{"formula": "the gas-phase ion-pair formation e⁻ + Hf(OMe)4(PMe3) → Hf(OMe)3(PMe3)⁺ + OCH3⁻ + e⁻", "xc": "PBE0-D3(BJ)//ωB97X-D3(BJ)", "remark": "not checked against measurements", "thermochemical onset at 0 K [eV]": 7.29}